{"compound": "TaFeRhPt", "space_group": "Pmmm", "method": "r2SCAN", "lightness in the CIE L*a*b* color space": 83, "a* (CIELAB colour)": -1, "b* value": 0.00, "colour coordinate C* (CIELAB)": 1}
{"compound": "Ag2CuF5", "space_group": "Pbam", "method": "r2SCAN", "μ_0M_s [T]": 0.24, "spin polarization at the Fermi level [%]": -100}